- β-Si3N4(0001) with 6.0 × 10¹⁴ OH/cm² and 6.0 × 10¹⁴ NH/cm², etch step (*N)2(*NH)Si(OH) + H2O(g) + H2O(g) → (*N)2Si(OH)2···*NH2 + H2O(g) (H2O adding across the Si-N back bond (to *NH), with a second H2O as the proton's relay), cell area 1.50 nm²: r2SCAN+rVV10 (remark: the surface is metastable, as it has a lower form) Si-O distance at the transition state (a bond that the reaction forms) 1.99 Å, O-H distance at the transition state (a bond that the reaction forms) 1.08 Å, N-H distance at the transition state (a bond that the reaction forms) 1.25 Å, transition-state O-H bond length, shorter of the two bonds broken 1.32 angstrom, O-H bond length at the saddle point, longer of two broken bonds 1.37 angstrom, lower bound on the imaginary frequency of the transition state 1076 1/cm
- a-InGaZnO (In:Ga:Zn = 2:1:3), O atom (bonded to 1 In, 1 Ga and 2 Zn; 2.60 Å from the defect) at interstitial H (charge +1; as a hydroxyl; nearest metals Ga at 2.4 Å, Zn at 2.6 Å, Zn at 2.7 Å, In at 2.7 Å and Ga at 3.0 Å): LAK on r2SCAN geometries (remark: such values missed their lab check; a learned potential made the glass; the sign means little, as η is near 1) electric quadrupole coupling constant C_Q of the O-17 nucleus -1.71 MHz
- bare (11-20) face of 4H-SiC, Cl atom (bonded to Si of the surface) of reacted BCl3 (split into BCl2 (on C and Si) and Cl (on Si)), surface concentration Γ = 0.93 nm⁻²: r2SCAN ΔSCF on r2SCAN+rVV10 geometries (remark: its lab check passed, but had no case like this; other products may be lower) Cl 2p3/2 core-level binding energy (CLBE, from the surface's pre-adsorption vacuum level, aligned to one measured peak) 204.20 eV
- vacancy-mediated diffusion of substitutional S paired with a vacancy on the Al sublattice along the Σ3 (111)[1-10] symmetric tilt boundary of CsCl-type RuAl: r2SCAN (remark: not checked against measurements; a path might leave an antisite behind; a lower path may exist) diffusion barrier along [1-10] 1.99 eV, diffusion barrier along [11-2] 1.99 eV
- VSi2 (space group P6222), B trapped at a vacancy of Si, B next to 5 Si and 5 V: r2SCAN (remark: rough, from a coarse k-mesh) relaxation volume ΔV_rel -6.0 Å^3
- GaN (space group P6_3mc, no. 186), Ni_Ga at a perfect a-type screw dislocation in the basal plane, Burgers vector 1/3⟨11-20⟩, line along ⟨11-20⟩, core structure: shuffle set, in the middle of a six-membered ring, one defect per 12.7 Å of line: HSE06 on r2SCAN geometries (remark: not checked against measurements) stable q (core site, EF − EV = Eg/2) -1 e, equilibrium charge state q in the bulk for EF = E_VBM + Eg/2 0.00 e, charge transition level ε(+2/0) at the dislocation core, relative to the bulk VBM 0.83 eV, charge transition level ε(0/-1) at the dislocation core, relative to the bulk VBM 1.08 eV, charge transition level ε(0/-1) in the bulk, relative to the VBM 1.67 eV
- initially bare diamond(100), with symmetric dimers (2×1), after adsorbing 7.9 Cl per nm², reaction Cl(g) → Cl(surface), 1.01 nm² cell: HSE06//r2SCAN+rVV10 (remark: r2SCAN+rVV10 missed its lab check on metals; r2SCAN+rVV10's magnetism here may be an artefact) integral reaction energy at this coverage, averaged from zero coverage -3.24 eV
- (CH3)3CNH2 adsorbed on the Ru(0001) surface precovered with 5.9 × 10^14 CH3/cm², supercell area of 1.02 nm²: RPBE//rev-vdW-DF2 (remark: the same calculation in rev-vdW-DF2 missed its lab check on clean surfaces) adsorption energy (negative values indicate binding) 0.67 eV, ΔE_ads relative to the clean surface (positive = weaker adsorption) 0.98 eV
- nitrogen interfacial diffusion at the coincidence-lattice interface of Cu(111) against Ru(0001), CSL-type match of 13:12 surface cells, in-plane rotation 16.1°, Ru strain -2.7% and -2.7%: PBEsol (remark: the same calculation in r2SCAN missed its lab check; an idealized interface; metastable, as the host can rebuild around the defect) energy of substitutional N relative to the lowest-energy N configuration there 0.78 eV
- 5-layer WS2 film with stacking AbA BcB CaC BcB CbC, lettered from the bottom, stacking sequence read from the bottom up, capital letters denote anions: rev-vdW-DF2 (remark: not checked against measurements; this method probably binds layers somewhat too strongly) layer-layer binding energy per vdW interface 22.63 meV/Å²
- clean GaN(10-10) apart from one In atom occupying the nearest like top-layer site not bonded to the site, reaction NH3(g) + CH3* → NH2* + CH4(g) (exchange with a surface group; the molecule's H atom bonds to the surface group's C atom, and the rest of the molecule stays on the surface) at a surface Ga atom, neighbouring N capped by H, 1.32 nm² simulation cell: r2SCAN+rVV10 (remark: not checked against measurements) precursor-state adsorption energy before reaction (negative = bound) -1.66 eV, ΔE_rxn from the separated reactants to the separated products -0.97 eV, pre-desorption reaction energy, from separated reactants to adsorbed products -1.25 eV, energy required to desorb the gaseous product 0.28 eV
- Ge(100)-(2×1), with one OH and one H on each dimer, and every OH on the same side of the row, N atom (in C8H25HfN4; bonded to 2 C and Hf; one of 2 alike) of reacted Hf(NMe2)4 (turned into C8H26HfN4O (with H2O from the slab, on Ge and O)), coverage 0.78 per nm²: r2SCAN+rVV10 (remark: other products may be lower) bonded N–C distance 1.45 angstrom, bonded N–Hf distance 2.12 angstrom, vertical distance above the highest heavy atom of the adsorbate-free surface 2.3 angstrom
- unpassivated Ag(111) surface, reaction W(CO)6 → W(CO)5* + CO* (dissociative adsorption), 1.15 nm² supercell: transition-state theory on RPBE//r2SCAN+rVV10 (remark: r2SCAN+rVV10 missed its lab check on barriers) log10 of the number of barrier crossings per second per free site from the gas at 1 Torr, 100 °C -31.2, log10 of the number of barrier crossings per second per free site from the gas at 1 Torr, 200 °C -24.5, log10 of the number of barrier crossings per second per free site from the gas at 1 Torr, 300 °C -20.1, log10 of the number of barrier crossings per second per free site from the gas at 1 Torr, 400 °C -17.0
- O vacancy close to the o-Hf0.5Zr0.5O2(100)/a-Al2O3 heterointerface, 2.3 Å into the amorphous Al2O3 from interface 1, total charge +1, reaction: H in the O vacancy → the vacancy + H on a nearby anion: r2SCAN + transition-state theory with a kT/h prefactor (remark: one path at one site in one model; the products have a lower arrangement; not checked against measurements) base-10 logarithm of the reverse rate constant (s⁻¹) including zero-point energy at 125 °C 4.8, base-10 logarithm of the reverse rate constant (s⁻¹) including zero-point energy at 400 °C 8.3
- Ni_2 on clean rutile TiO2(110), most stable cluster geometry obtained, surface reaction not included: r2SCAN+rVV10 (remark: this method missed its lab check; depends on the slab's thickness) Eb = [n E_adatom/slab − E_cluster/slab − (n − 1) E_slab]/n 0.33 eV, adatom detachment energy (one atom, final state an isolated adatom) 0.67 eV, E_f/atom, referenced to the bulk metal 1.87 eV, energy released per atom on forming the adsorbed cluster from free gas-phase atoms (positive if exothermic) 2.98 eV
- amorphous In-Ga-Zn oxide (In:Ga:Zn = 1:2:1), O atom (neighbours Ga at 1.82 Å (which has 4 O), Ga at 1.86 Å (4 O), In at 2.18 Å (5 O)), defect-free, quenched sample 5, 1 eV broadening, energy scale calibrated to ZnO's measured peak: r2SCAN with a full core hole (remark: not checked against measurements; a learned potential made the glass) O K-edge absorption cross section at the 1st of 2 peaks 1.56 Mb, O K-edge absorption cross section at the 2nd of 2 peaks 0.46 Mb
- sinoite (Si2N2O), bismuth incorporated on the silicon sublattice (BiSi), charge -2, spin 1/2, about C1 symmetry, nucleus: Si with 1 O at 1.63 Å and 3 N at 1.64 to 1.79 Å, 2.95 Å from the atom with the most spin: r2SCAN on HSE06 geometries (remark: this charge is never the stable one) net spin within the atom's Voronoi cell 0.006 electrons
- reaction Rh(CH2CHCH2)(CO)2* → Rh(CH2CHCH2)(CO)* + CO* on Si-terminated MnP-type RhSi(011) (axes b < a < c) precovered with 7.6 I per nm², supercell area of 1.58 nm²: harmonic transition-state theory on rev-vdW-DF2 (remark: this method missed its lab check on clean surfaces' barriers; may be too fast, as any rise to the separated fragments isn't counted) log10 of the reactive sticking probability at 300 °C, assuming no blocking by the layer -8.7
- CH2CH2OH adsorbed on the Mo(110) surface precovered with 10.7 × 10^14 CO/cm², supercell area of 1.12 nm²: r2SCAN+rVV10//rev-vdW-DF2 (remark: the same calculation in rev-vdW-DF2 missed its lab check on clean surfaces) formation energy (gas-phase references: CH4, H2O, H2) 1.82 eV, ΔE_ads relative to the clean surface (positive = weaker adsorption) 0.91 eV
- amorphous oxide of Ga and Zn in the atomic ratio 1:2, Zn atom (bonded to 4 O at 1.93 to 2.14 Å), defect-free quenched configuration #3: LAK on r2SCAN geometries (remark: such values missed their lab check; a learned potential made the glass) C_Q(⁶⁷Zn) 18.6 MHz
- Mn3 cluster adsorbed on monolayer MoTe2: r2SCAN+rVV10 (remark: this method missed its lab check; reactions weren't searched for, so a lower one may exist) energy of the surface-bond-breaking configuration relative to the lowest-energy intact configuration -3.62 eV
- outward diffusion of Cl at the Mo/Si-terminated tetragonal MoSi2(110) surface, 1.9 Cl atoms/nm², from its most stable site 2.15 to 4.3 Å deep to that on the surface: RPBE on rescaled rev-vdW-DF2 geometries (remark: not checked against measurements; metastable, as a structure with a displaced host atom lies over 1 eV lower; a lower route may have been missed; the saddle leads to a state with a displaced host atom; not the effective barrier, as the route passes a lower minimum that would trap the atom) ETS − EIS without zero-point energy 0.28 eV
- TiSi2 (space group Fddd, no. 70), scandium diffusion via vacancies, on the Ti sublattice, in a pair with one Ti vacancy, cell setting with a < b < c: optB86b-vdW on r2SCAN geometries (remark: the same calculation in r2SCAN missed its lab check; an upper bound) extrinsic diffusion activation energy (fixed vacancy concentration) 3.68 eV
- α-cristobalite SiO2(101) with 4.9 single silanols per nm², band of the La-O stretch of OH bonded to La (one mode per cell) at the reacting site before the step La-O-H* + HfCl4 → La-O-HfCl3* + HCl (earlier: LaCp3 binds at O-H and loses Cp as CpH, then H2O replaces the grafted group's Cp with OH, releasing CpH (twice)), 1.6 nm² cell: PBEsol (remark: not checked against measurements; other bonds also changed, which the equation doesn't show; less sure, as it couples to atoms that were held; rough, from few k-points) sum of the two in-plane components of the infrared intensity per cell 19 km/mol